* monoclinic Cd3BiClI2 [Pm]: AM05 minimum optical phonon frequency ω_min at the Γ point (imaginary modes negative) 10.31 cm^-1
* GaBP2 [R3m], +3% biaxial strain in the (0001) plane, other dimensions held: evGW@r2SCAN calculated band gap 1.64 eV